Computed values

compound, symmetry, system, method, remark, defect formation energy at mid-gap [eV]
Ba₂VN₃, Cmce, "point defect O_N, Wyckoff position 8f (0, 0.1, 0.37), at the chemical potential limit most favorable to the defect", r²SCAN with HSE06 band edges, further charges may be stable, -0.65
Ca2LaNbO6, Pc, "La on Nb's site, in the growth that favours it most", r²SCAN with HSE06 band edges, -, 2.60
hexagonal antiperovskite Ba₃SbN, P6₃/mmc, "point defect Tm_Ba, in the growth environment that most promotes this defect", r²SCAN+rVV10 with HSE06 band edges, further charges may be stable, 1.43
Mg₂HgTe₃, Cc, "point defect Hᵢ, in the growth environment that most promotes this defect", r²SCAN+rVV10 with HSE06 band edges, -, 1.61
Wadsley–Roth Nb₉O₂₁(PO₄), I4̄, "point defect F_O, 8g site at (0.18, 0.78, 0.02), under growth conditions most favorable to the defect", r²SCAN with HSE06 band edges, "further charges may be stable; By its imaginary polar vibration the perfect crystal would distort at 0 K, and these numbers are for the undistorted form", -1.64
La₃YO₆, R3̄, "vanadium dopant on an Y site, at (0, 0, 0) on Wyckoff site 3a, growth optimized to form this defect", r²SCAN with HSE06 band edges, -, 0.39
inverse spinel Mg₂SnO₄, Imma, "vanadium dopant on a Sn site, in the growth environment that most promotes this defect", r²SCAN with HSE06 band edges, -, 0.24
ZnInGaO4, Cmcm, "Al on Zn's site, in the growth that favours it most", r²SCAN with HSE06 band edges, further charges may be stable, -0.69
BiO(IO₃), Pca2₁, "point defect Pb_Bi, in equilibrium with the competing phases the host would decompose into", r²SCAN+rVV10 with HSE06 band edges, further charges may be stable, 0.26
TiSn₇O₁₆, Immm, "point defect Al_Sn, 4i site, fractional coordinates 0, 0, 0.25, growth regime where this defect forms most readily", r²SCAN with HSE06 band edges, -, 1.34
SnNb2O6, C2/c, "Cl on O's site, site 8f at 0.07 0.08 0.59, in the growth that favours it most", r²SCAN with HSE06 band edges, further charges may be stable, 1.10
SnGeO₄, I4₁md, "point defect Cl_O, 8b site (0, 0.19, 0.73), under growth conditions most favorable to the defect", r²SCAN with HSE06 band edges, further charges may be stable, 1.32